Formula & Case & Theory & Remark & Result \\
\hline
In-Ga-Zn oxide (amorphous, 2:1:1 metal atomic ratio) & In atom (neighbours O at 2.03, 2.11, 2.13 and 2.38 Å; nearest metal In at 3.14 Å; 1.42 Å from the defect) with the most spin in its sphere at an O vacancy (charge +1; the missing O was bonded to 3 In and 1 Zn; nearest metals In at 1.4 Å, In at 2.5 Å, In at 2.6 Å, Zn at 2.6 Å and Zn at 3.6 Å) & r²SCAN & not checked against measurements; a learned potential made the glass; it may ionize in a larger cell; this method's Ga and In couplings were 30 to 70% too small in two measured radicals; the isotropic part lacks core polarization; this form is never the stable one in HSE06 & a_iso(¹¹⁵In) 3812 MHz; principal value of A(¹¹⁵In) with the smallest magnitude 3762 MHz; principal ¹¹⁵In hyperfine coupling constant of intermediate magnitude 3764 MHz; ¹¹⁵In hyperfine interaction along the principal axis of strongest coupling 3909 MHz \\
amorphous InGaZnO4 of low density (5.53 g/cm³) & In atom (neighbours O at 2.05, 2.06, 2.08 and 2.09 Å; nearest metal In at 3.21 Å; 2.26 Å from the defect) at an O vacancy (charge +1; the missing O was bonded to 1 In, 1 Ga and 1 Zn; nearest metals Ga at 1.7 Å, Zn at 1.9 Å, In at 2.3 Å, Ga at 2.8 Å and Ga at 3.3 Å) & r²SCAN & not checked against measurements; a learned potential made the glass; this method's Ga and In couplings were 30 to 70% too small in two measured radicals; the isotropic part lacks core polarization; this form is never the stable one in HSE06 & a_iso(¹¹⁵In) 172 MHz; principal value of A(¹¹⁵In) with the smallest magnitude 164 MHz; principal ¹¹⁵In hyperfine coupling constant of intermediate magnitude 165 MHz; ¹¹⁵In hyperfine interaction along the principal axis of strongest coupling 188 MHz \\
In-Ga-Zn oxide (amorphous, 3:1:2 metal atomic ratio) & In atom (neighbours O at 2.08, 2.08, 2.14, 2.18 and 2.30 Å; H at 2.44 Å; nearest metal In at 3.05 Å; 2.44 Å from the defect) at interstitial H (charge 0; as H on metal; nearest metals Zn at 1.9 Å, In at 2.1 Å, In at 2.4 Å, Zn at 2.8 Å and In at 3.3 Å) & LAK on r2SCAN geometries & a learned potential made the glass; the structure isn't a minimum in HSE06; the isotropic part lacks core polarization; this form is never the stable one in HSE06 & a_iso(¹¹⁵In) -81.0 MHz; principal value of A(¹¹⁵In) with the smallest magnitude -74.0 MHz; principal ¹¹⁵In hyperfine coupling constant of intermediate magnitude -83.0 MHz; ¹¹⁵In hyperfine interaction along the principal axis of strongest coupling -85.0 MHz \\
In-Ga-Zn oxide (amorphous, 1:1:2 metal atomic ratio) & In atom (neighbours O at 2.08, 2.11, 2.14, 2.15 and 2.23 Å; nearest metal Zn at 3.06 Å; 4.76 Å from the defect) at an O vacancy (charge +1; the missing O was bonded to 2 In, 1 Ga and 1 Zn; nearest metals Ga at 1.9 Å, In at 2.1 Å, Zn at 2.5 Å, In at 2.7 Å and Ga at 3.0 Å) & LAK on r2SCAN geometries & not checked against measurements; a learned potential made the glass; the isotropic part lacks core polarization; this form is never the stable one in HSE06 & a_iso(¹¹⁵In) 126 MHz; principal value of A(¹¹⁵In) with the smallest magnitude 121 MHz; principal ¹¹⁵In hyperfine coupling constant of intermediate magnitude 121 MHz; ¹¹⁵In hyperfine interaction along the principal axis of strongest coupling 136 MHz \\
amorphous In-Ga-O with In:Ga = 1:5 & In atom (neighbours O at 2.13, 2.14, 2.16, 2.17, 2.22 and 2.43 Å; nearest metal Ga at 3.06 Å; 3.64 Å from the defect) at an O vacancy (charge +1; the missing O was bonded to 3 Ga; nearest metals Ga at 1.5 Å, Ga at 2.4 Å, Ga at 2.7 Å, Ga at 2.8 Å and Ga at 3.1 Å) & HSE06 on r2SCAN geometries & not checked against measurements; a learned potential made the glass; it may ionize in a larger cell; this method's Ga and In couplings were 30 to 70% too small in two measured radicals; the isotropic part lacks core polarization; this form is never the stable one in HSE06 & a_iso(¹¹⁵In) 126 MHz; principal value of A(¹¹⁵In) with the smallest magnitude 123 MHz; principal ¹¹⁵In hyperfine coupling constant of intermediate magnitude 124 MHz; ¹¹⁵In hyperfine interaction along the principal axis of strongest coupling 130 MHz \\
amorphous In-Zn-O with In:Zn = 1:1 & In atom (neighbours O at 2.14, 2.17, 2.19, 2.19, 2.20 and 2.32 Å; nearest metal Zn at 3.10 Å; 4.38 Å from the defect) at interstitial H (charge 0; as H on metal; nearest metals Zn at 1.7 Å, Zn at 1.9 Å, Zn at 2.5 Å, Zn at 3.1 Å and Zn at 3.1 Å) & LAK on r2SCAN geometries & a learned potential made the glass; the structure isn't a minimum in HSE06; the isotropic part lacks core polarization; this form is never the stable one in HSE06 & a_iso(¹¹⁵In) -23.9 MHz; principal value of A(¹¹⁵In) with the smallest magnitude -22.1 MHz; principal ¹¹⁵In hyperfine coupling constant of intermediate magnitude -24.7 MHz; ¹¹⁵In hyperfine interaction along the principal axis of strongest coupling -25.1 MHz \\
In-Ga-Zn oxide (amorphous, 3:2:1 metal atomic ratio) & In atom (neighbours O at 2.10, 2.11, 2.13, 2.19, 2.25 and 2.29 Å; nearest metal Ga at 3.07 Å; 4.93 Å from the defect) at an O vacancy (charge +1; the missing O was bonded to 1 In, 1 Ga and 1 Zn; nearest metals Ga at 1.9 Å, Zn at 2.5 Å, In at 2.6 Å, In at 3.1 Å and Ga at 3.4 Å) & LAK on r2SCAN geometries & not checked against measurements; a learned potential made the glass; it may ionize in a larger cell; the isotropic part lacks core polarization; this form is never the stable one in HSE06 & a_iso(¹¹⁵In) 64.8 MHz; principal value of A(¹¹⁵In) with the smallest magnitude 62.9 MHz; principal ¹¹⁵In hyperfine coupling constant of intermediate magnitude 63.1 MHz; ¹¹⁵In hyperfine interaction along the principal axis of strongest coupling 68.2 MHz \\
amorphous In-Ga-Zn oxide (In:Ga:Zn = 1:2:1) & In atom (neighbours O at 2.04, 2.16 and 2.16 Å; nearest metal Ga at 2.88 Å; 1.89 Å from the defect) with the most spin in its sphere at an O vacancy (charge +1; the missing O was bonded to 1 In, 1 Ga and 1 Zn; nearest metals In at 1.9 Å, Zn at 2.0 Å, Ga at 2.6 Å, Ga at 3.7 Å and Ga at 3.9 Å) & LAK on r2SCAN geometries & not checked against measurements; a learned potential made the glass; the isotropic part lacks core polarization; this form is never the stable one in HSE06 & a_iso(¹¹⁵In) 5823 MHz; principal value of A(¹¹⁵In) with the smallest magnitude 5713 MHz; principal ¹¹⁵In hyperfine coupling constant of intermediate magnitude 5715 MHz; ¹¹⁵In hyperfine interaction along the principal axis of strongest coupling 6042 MHz \\
amorphous In-Ga oxide (In:Ga = 1:1) & In atom (neighbours O at 2.11, 2.17, 2.20, 2.22, 2.22 and 2.22 Å; nearest metal Ga at 3.02 Å; 5.08 Å from the defect) at an O vacancy (charge +1; the missing O was bonded to 1 In and 2 Ga; nearest metals Ga at 1.8 Å, Ga at 1.9 Å, In at 2.3 Å, In at 3.5 Å and Ga at 3.6 Å) & HSE06 on r2SCAN geometries & not checked against measurements; a learned potential made the glass; this method's Ga and In couplings were 30 to 70% too small in two measured radicals; the isotropic part lacks core polarization; this form is never the stable one in HSE06 & a_iso(¹¹⁵In) 45.4 MHz; principal value of A(¹¹⁵In) with the smallest magnitude 43.5 MHz; principal ¹¹⁵In hyperfine coupling constant of intermediate magnitude 43.5 MHz; ¹¹⁵In hyperfine interaction along the principal axis of strongest coupling 49.3 MHz \\
amorphous In-Zn-O with In:Zn = 1:2 & In atom (neighbours O at 2.13, 2.14 and 2.15 Å; nearest metal Zn at 2.84 Å; 4.09 Å from the defect) with the most spin in its sphere at an O vacancy holding one H (charge 0; as H on metal; the missing O was bonded to 4 Zn; nearest metals Zn at 1.7 Å, Zn at 1.8 Å, Zn at 2.3 Å, Zn at 3.2 Å and Zn at 3.4 Å) & LAK on r2SCAN geometries & not checked against measurements; a learned potential made the glass; the isotropic part lacks core polarization; this form is never the stable one in HSE06 & a_iso(¹¹⁵In) 5873 MHz; principal value of A(¹¹⁵In) with the smallest magnitude 5773 MHz; principal ¹¹⁵In hyperfine coupling constant of intermediate magnitude 5783 MHz; ¹¹⁵In hyperfine interaction along the principal axis of strongest coupling 6062 MHz \\
amorphous In-Ga-O with In:Ga = 1:2 & metal with the most spin at an O vacancy holding one H (charge 0; with one electron trapped on metals) & HSE06 on r2SCAN geometries & not checked against measurements; a learned potential made the glass; this method's Ga and In couplings were 30 to 70% too small in two measured radicals; the isotropic part lacks core polarization; such forms are almost never the stable ones & isotropic ¹¹⁵In hyperfine coupling (mean over 4 sites where that is In) 6655 MHz; minimum isotropic ¹¹⁵In hyperfine coupling constant among 4 sites where that atom is In 2667 MHz; ¹¹⁵In isotropic hyperfine constant A_iso (highest of the 4 sites at which that atom is In) 9128 MHz; scatter (1σ) of the isotropic ¹¹⁵In hyperfine coupling (over 4 sites where that is In) 2795 MHz \\
In-Ga-Zn oxide (amorphous, 5:1:6 metal atomic ratio) & In atom (neighbours O at 2.05, 2.11, 2.13 and 2.19 Å; nearest metal Zn at 2.73 Å; 2.05 Å from the defect) at an O vacancy (charge +1; the missing O was bonded to 2 In and 2 Zn; nearest metals Zn at 2.0 Å, In at 2.0 Å, In at 2.1 Å, Zn at 2.2 Å and Zn at 3.1 Å) & HSE06 on r2SCAN geometries & not checked against measurements; a learned potential made the glass; it may ionize in a larger cell; this method's Ga and In couplings were 30 to 70% too small in two measured radicals; the isotropic part lacks core polarization; this form is never the stable one in HSE06 & a_iso(¹¹⁵In) 1511 MHz; principal value of A(¹¹⁵In) with the smallest magnitude 1454 MHz; principal ¹¹⁵In hyperfine coupling constant of intermediate magnitude 1461 MHz; ¹¹⁵In hyperfine interaction along the principal axis of strongest coupling 1618 MHz \\